Calculated properties

Formula, Space group, Case, Theory, Remark, Result
AlRuZr(100), Cmcm, 8.2 Å thick film, DFT-r2SCAN, -, surface energy 2.1 J/m²
stannite-type silver zinc tin sulfide, -, -, MS-PBEl, -, computed band gap 0.5 eV
Al4Mo, Cm, "substitutional Pt on the Al site (PtAl) (site 4 of 7), 1 of 24 replaced", vdW-DF2, doubtful: this method may have relaxed the cell to another structure than the given one, density of states within about 0.4 eV of the Fermi level 0.331 states/eV per atom
Pt2TiHfSe6Te2, P1, -, r²SCAN+D3(BJ), "doubtful: the average over energy may be far from the value at the Fermi level itself, and can even change the other way", density of states within about 0.4 eV of the Fermi level 0.230 states/eV per atom
PdAg3, P63/mmc, "(0001) surface, 11.6 Å film", DFT-r2SCAN, -, mean distance to the nearest neighbour 2.826 Å; distance between the film's outermost nuclei 9.367 Å; shortest distance between two atoms 2.795 Å
AlFe4Si3, P4/mmm, "substitutional Sn on the Al site (SnAl), 1 of 4 replaced", optB88-vdW, -, density of states within about 0.4 eV of the Fermi level 0.335 states/eV per atom
V7Ti, R-3m, "substitutional Ta on the Ti site (Ta_Ti), 1 of 4 replaced", DFT-r2SCAN, doubtful: it includes the strain energy of another functional's geometry, substitution energy -0.1 eV
BaGa, P63/mmc, -, DFT-r2SCAN, -, volume 36 Å³ per atom
MoW2Ta, Fm-3m, -, EAM (force field), without LO-TO splitting, top optical phonon 206 cm⁻¹
GaLa2Si5, Amm2, -, HSE12s, -, density of states within about 0.4 eV of the Fermi level 0.343 states/eV per atom
ordered MoS0.5Te1.5, P-6m2, "substitutional Nb on the Mo site (NbMo) (site 1 of 3), 1 of 12 replaced", BEEF-vdW, -, substitution energy -1.4 eV
AlIn2P3, P3m1, "substitutional Cd on the In site (CdIn) (site 3 of 4), 1 of 16 replaced", DFT-PBEsol, "doubtful: the moment doesn't fit the electron count, so bands are partly filled on this k-mesh", net spin moment of the cell 0.555 μB; largest spin moment on one atom 0.066 μB
SnInSe3, P-1, -, DFT (LDA), doubtful: it includes the strain energy of another functional's geometry, energy of formation -0.4 eV per atom
Ag3PSe4, Pmn2_1, "substitutional Cr on the Ag site (CrAg) (site 2 of 2), 1 of 12 replaced", SCAN+rVV10, -, net spin moment of the cell 5 μB; largest spin moment on one atom 4.087 μB
Ru4NbY3, P4/mmm, -, vdW-DF-cx, doubtful: it includes the strain energy of another functional's geometry, energy of formation -0.3 eV per atom
Ga3NiIr4Y2, C222, "substitutional Ge on the Ga site (GeGa) (4-fold site), 1 of 9 replaced", DFT-HSE06, doubtful: it includes the strain energy of another functional's geometry, substitution energy -0.2 eV